{"compound": "methylated amorphous SiO2 with 2.8 Si-CH3/nm² and 1.4 OH/nm² (model of SiOCH)", "system": "reaction O-H* + Ru(acac)2(CO)2 → O-Ru(acac)(CO)2* + Hacac (Ru(acac)2(CO)2 = bis(acetylacetonato)dicarbonylruthenium), 1.45 nm² of surface per supercell", "method": "rev-vdW-DF2//r2SCAN+rVV10", "remark": "r2SCAN+rVV10 missed its lab check on barriers; one patch of a glass that a learned potential made; the slab may have a lower form", "activation barrier from the adsorbed state [eV]": 1.26, "E_TS relative to the separated reactants [eV]": 0.29}
{"compound": "(2×1)-reconstructed Si(100) surface with each dimer atom capped by a single H", "system": "etch step (*Si)2(*SiH)SiH + HCl(g) → (*Si)(*SiH)SiHCl + *SiH (HCl breaking the Si-Si back bond; biaxially strained by +2%), simulation box with 1.23 nm² in-plane area", "method": "HSE06-D3(BJ)//r2SCAN+rVV10 with a ωB97M-V cluster correction", "remark": "r2SCAN+rVV10 missed its lab check on barriers", "activation energy from the adsorbed state [eV]": 1.41, "TS energy relative to isolated reactants [eV]": 1.20, "backward barrier [eV]": 1.60, "effective activation energy E_a,eff (greatest rise from any state to any later state) [eV]": 1.41}
{"compound": "amorphous Si3N4 with 4.3 NH2 and 4.3 NH per 100 Å² of surface", "system": "reaction NH2* + APTES → C9H22NO3Si* + NH3 (APTES = (3-aminopropyl)triethoxysilane), 1.16 nm² of surface per supercell", "method": "optB88-vdW//r2SCAN+rVV10", "remark": "r2SCAN+rVV10 missed its lab check on barriers; crowded by its periodic images; its edge-sharing tetrahedra may be unusually reactive; one patch of a glass that a learned potential made; the slab has a lower form", "activation barrier from the adsorbed state [eV]": 1.72, "E_TS relative to the separated reactants [eV]": 0.17}
{"compound": "clean germanium (100) surface with buckled Ge-Ge dimers and p(2×2) periodicity", "system": "etch step (*Ge)2(*GeF)GeF → (*Ge)2GeF2 + *Ge (F moving from its neighbour; once the site has reacted with 1 F2), periodic surface cell, 1.28 nm² in area", "method": "r2SCAN+rVV10", "remark": "this method missed its lab check on barriers", "activation energy [eV]": 1.41, "barrier height for the reverse reaction [eV]": 0.29}
{"compound": "Si0.5Ge0.5(100)-2×1 surface with one hydrogen atom bonded to each end of every dimer", "system": "reaction Ge2H6 → GeH2(GeH3)* + H* (opening one of the surface's Si-Ge bonds), 1.22 nm² of surface per supercell", "method": "optB88-vdW//r2SCAN+rVV10", "remark": "r2SCAN+rVV10 missed its lab check on barriers; one random arrangement of the alloy", "activation barrier from the adsorbed state [eV]": 1.83, "E_TS relative to the separated reactants [eV]": 1.36}
{"compound": "hydroxylated monoclinic HfO2(001), with 7.6 bridging OH per nm²", "system": "reaction O-H* + Hf(NMe2)4 → O-Hf(NMe2)3* + HNMe2 (first ligand exchange), 1.06 nm² cell", "method": "r2SCAN+rVV10", "remark": "this method missed its lab check on barriers; a barrierless path may exist; a lower path may exist; crowded by its periodic images", "activation energy from the adsorbed state [eV]": 0.10, "E_TS relative to separated reactants [eV]": -2.31, "activation energy of the reverse reaction starting from the adsorbed products [eV]": 0.34}